DFT results

PBEsol on HSE06 geometries gives S on N's site next to Sc on Al's site in wurtzite AlN (P63mc) (charge 0, spin 1/2, about Cs symmetry, nucleus: S with 3 Al at 2.19 Å and 1 Sc at 2.39 Å, part of the defect, 2.39 Å from the atom with the most spin) a ³³S quadrupolar coupling constant C_Q of 4.11 MHz and an integrated spin magnetization in the atom's Voronoi volume of 0.072 electrons. r2SCAN with semicore states gives an In atom (bonded to 6 O at 2.06 to 2.24 Å) in amorphous In-Ga-Zn oxide (In:Ga:Zn = 4:1:1) (defect-free, quenched sample 6) (remark: such values missed their lab check, which had only other elements; a learned potential made the glass) a ¹¹⁵In nuclear quadrupole coupling constant (C_Q) of -197 MHz. PBEsol on r2SCAN+rVV10 geometries gives a capacitor at V = 0 (film: wurtzite AlN (0001), both electrodes: TiN (111) with Ti termination) (8 cation planes thick, rock-salt TiN strained to fit the film, abrupt single-domain model, with 1/3 N added for each outermost cation at its top interface, polarized toward the top interface) (remark: not checked against measurements; includes any change in the interface's reconstruction) a nitrogen addition energy measured from the stoichiometric interface, with an uncorrected N2 reference at 0 K of -1.87 eV per N added. PBE0-D3(BJ)//ωB97X-D3(BJ) predicts that the gas-phase dissociative ionization e⁻ + Cu(nacnac)(CNMe) → Cu(CNMe)⁺ + nacnac + 2 e⁻ (CNMe: methyl isocyanide, nacnac: N,N'-dimethyl-2,4-pentanediiminato) (remark: not checked against measurements) has a thermochemical threshold at 0 K of 9.71 eV. RPBE on r2SCAN geometries predicts that the recoil ejection of H from the surface of HBr/Si(100) at a coverage of 0.8 HBr per nm² (starting from the clean p(2×2) buckled-dimer surface) (T = 0 K, cell area A = 1.18 nm², outward recoil ⊥ surface, H bound to 1 surface Si, height −0.63 Å relative to the topmost atom) (remark: the same calculation in r2SCAN missed its lab check on differences between elements' cohesive energies) has a rigid dissociation energy for loss of neutral H (no atoms relaxed) of 3.32 eV. harmonic transition-state theory on optB88-vdW//rev-vdW-DF2 gives the decomposition of adsorbed Ru(acac)3 to adsorbed Ru(acac)2 and adsorbed acetylacetonate on the ruthenium (0001) surface precovered with 5.0 oxygen atoms per square nanometer (1.59 nm² cell, acac: acetylacetonate) (remark: the same calculation in rev-vdW-DF2 missed its lab check on clean surfaces' barriers; the barrier may be far too high, as the path may not begin at the reactant's lowest pose; DFT didn't follow the whole path; may be too fast, as any rise to the separated fragments isn't counted) a log₁₀ of the forward rate constant k_f (s⁻¹) at 200 °C of 1.6, a log₁₀ of the forward rate constant k_f (s⁻¹) at 300 °C of 3.5 and a log₁₀ of the forward rate constant k_f (s⁻¹) at 400 °C of 4.8. r2SCAN-D4//ωB97X-D3(BJ) gives gas-phase ligand exchange between VCl4 and Al(N(CH3)2)3 to form V(N(CH3)2)Cl3 and Al(N(CH3)2)2Cl (remark: not checked against measurements) a ΔH_r(T = 298 K) of -95.4 kJ/mol. r2SCAN+rVV10 on rescaled r2SCAN geometries gives chlorine trapped by the tungsten vacancy in cubic tungsten mononitride (WN) (Pm-3m, cubic) (Cl in a W vacancy surrounded by 3 W and 7 N, N host atoms displaced from ideal sites, vacancy creation included, Cl supplied by HCl decomposition to H2, removed W to pure W) (remark: not checked against measurements) a dissolution energy neglecting zero-point vibrations of 3.97 eV and a zero-point-corrected dissolution energy (zero-point term from r²SCAN) of 3.98 eV.